unsupported (112) nanosheet comprising 8 cationic layers of t-ZrO2 (P42/nmc), indexed with a = 3.6 Å, b = 3.6 Å, c = 5.2 Å, coverage of 3 NH3 per 37 Å² on each surface; one-shot HSE06 on r2SCAN+rVV10 orbitals and geometries (remark: this method missed its lab check; it may have no barrier to the lower form; some molecules are loosely bound and turn easily; sensitive to the arrangement of H; only metastable; the k-mesh can miss a band edge); IP (bulk VBM, average of both sides) 6.23 eV
freestanding Hf0.5Zr0.5O2 membrane with (111) faces and 5 cation layers, derived from the monoclinic P21/c polymorph, layer-by-layer Hf/Zr alternation, 1 O per surface exchanged for F (2 F per O) in a 49 Å² cell; one-shot HSE06 on r2SCAN+rVV10 orbitals and geometries (remark: this method missed its lab check; the k-mesh can miss a band edge); ionisation energy I from bulk Ev at the face with higher E_vac 8.71 eV; ionization energy (IE) from the bulk VBM to the lower of the two faces' vacuum levels 8.69 eV
a free-standing (101) film of 8 cation layers cut from non-polar orthorhombic (Pbcn) HfO2, indexed on a 4.9 × 5.7 × 5.2 Å cell, with 3 H2O taken up on each face per 41 Å² cell; one-shot HSE06 on r2SCAN+rVV10 orbitals and geometries (remark: not checked against measurements; sensitive to the arrangement of H; the k-mesh can miss a band edge); ionization energy averaged over both surfaces 7.54 eV; electron affinity averaged over both surfaces 0.99 eV; calculated band gap (counting any surface states) 6.55 eV